Formula & Space group & System & Method & Remark & Result \\
\hline
tetragonal TiAl3 (112)/hexagonal GaN (11-20) & - & - & r2SCAN+rVV10 & this method failed a lab check: work of separation & interface separation energy 2.68 J m-2 \\
hexagonal WSe2 (0001)/rhombohedral Ga2O3 (0001) & - & - & r2SCAN+rVV10 & - & interface separation energy 0.455 J m-2; shortest distance across the interface 2.90 Å; interface dipole barrier -0.740 eV \\
bilayer with WSSe on top of antimonene & - & - & HSE06 with r2SCAN's spin-orbit shift & - & calculated band gap of antimonene 1.47 eV; calculated band gap of WSSe 1.90 eV \\
cubic Na (110)/cubic Ge (100), fit 3 & - & - & r2SCAN+rVV10 & - & shortest distance across the interface 2.99 Å; interface dipole barrier -1.68 eV \\
tetragonal KAlF4 (001)/orthorhombic NaAlF4 (010) & - & - & r2SCAN+rVV10 & - & interface separation energy 0.375 J m-2; shortest distance across the interface 2.33 Å; interface dipole barrier -1.38 eV \\
cubic GaSb (110) deposited on cubic NbFeSb (110) & - & - & r2SCAN+rVV10 with HSE06 band edges & - & hole barrier from GaSb into NbFeSb 0.106 eV; electron barrier from NbFeSb into GaSb -0.536 eV \\
hexagonal Ti (0001)/cubic BaF2 (111) interface & - & - & r2SCAN+rVV10 with HSE06 band edges & this method failed a lab check: a barrier's change between two metals on one substrate & Ec − EF at the interface 1.46 eV; EF − Ev at the interface 7.37 eV \\
TiO2 (110) (P4_2/mnm)/tetragonal CuInSe2 (101) & - & - & r2SCAN+rVV10 & - & interface separation energy 0.679 J m-2; shortest distance across the interface 2.19 Å; interface dipole barrier -0.0243 eV \\
Ti3SiC2 contact to CdSe (000-1) & - & - & r2SCAN with HSE06 band edges & this method failed a lab check: a barrier's change between two contacts on one III–V crystal; this method failed a lab check: a barrier's change between two nitrides or other such compounds on Si or Ge & Ec − EF at the interface 0.199 eV; EF − Ev at the interface 1.22 eV \\
Zr2PS2 in bilayer form & - & - & r2SCAN+rVV10 & - & layer-breathing force constant per unit area (Kz) 62.1 GPa/nm; shear stiffness Ks 16.7 GPa/nm; spacing between the closest atomic planes of the two layers 2.94 Å \\
P42/mnm IrO2(100) on P42/nmc HfO2(100) & - & - & r2SCAN+rVV10 with HSE06 band edges & this method failed a lab check: a barrier's change between two metals on one substrate & Ec − EF at the interface 3.38 eV; EF − Ev at the interface 2.93 eV \\
cubic LiCl (100)/cubic Y2O3 (110) & - & - & r2SCAN+rVV10 & - & interface separation energy 0.738 J m-2; shortest distance across the interface 1.82 Å; interface dipole barrier 0.785 eV \\
rhombohedral PtCoO2 (01-12)/trigonal MgO2H2 (0001) & - & - & r2SCAN+rVV10 & - & shortest distance across the interface 1.85 Å; interface dipole barrier 1.12 eV \\
PbHfO4 & P21212 & - & r2SCAN meta-GGA & - & density ρ 9.67 g cm⁻³; energy above the convex hull of competing phases 32 meV per atom; E_coh per atom 5.77 eV atom⁻¹ \\
tetragonal Zr3P & I-4, no. 82 & (100) slab & r2SCAN meta-GGA & - & surface energy 1.89 J m-2 \\
Fm-3m TiN(100) on Fm-3m Ir(110), fit 2 & - & - & r2SCAN+rVV10 & - & interface separation energy 3.24 J m-2; shortest distance across the interface 2.21 Å; V_CPD -2.26 eV \\
orthorhombic TaNi3 (010)/cubic AlSb (110) & - & - & r2SCAN+rVV10 & this method failed a lab check: work of separation & interface separation energy 3.03 J m-2 \\
Pnnm Zr2Se(100) on Fm-3m Xe(111) & - & - & r2SCAN+rVV10 with HSE06 band edges & this method failed a lab check: a barrier's change between two metals on one substrate & Ec − EF at the interface 2.50 eV; EF − Ev at the interface 4.47 eV \\
trigonal Ca4Bi3Sb & P3m1, no. 156 & - & DFT (PBEsol) & - & density ρ 5.81 g cm⁻³; energy above the convex hull of competing phases 36 meV per atom; DOS at EF 0.11 per eV per atom \\
Fm-3m NaCl(100) on Cmc21 SrBi2Ta2O9(100) & - & - & r2SCAN+rVV10 & - & shortest distance across the interface 2.28 Å; interface dipole barrier -1.37 eV \\
a-ZrO2 with an AuV metal gate & - & - & r2SCAN meta-GGA & a learned potential made the glass; this method failed a lab check: effective work function on HfO₂ & effective work function 4.21 eV \\
Ga contact to Cd2SeTe (001) & - & - & r2SCAN meta-GGA & - & interfacial energy 0.353 J m-2 \\
Ga0.5In0.5As/In0.3125Al0.25Ga0.4375As, strained to In0.25Al0.75As (001) & - & - & HSE06 + spin-orbit coupling & - & electron barrier from Ga0.5In0.5As into In0.3125Al0.25Ga0.4375As 0.314 eV; hole barrier from Ga0.5In0.5As into In0.3125Al0.25Ga0.4375As 0.179 eV; calculated band gap of Ga0.5In0.5As 0.727 eV; calculated band gap of In0.3125Al0.25Ga0.4375As 1.22 eV \\
Mg on SiGe(110) & - & - & r2SCAN with HSE06 band edges & - & Ec − EF at the interface 0.628 eV; EF − Ev at the interface 0.406 eV \\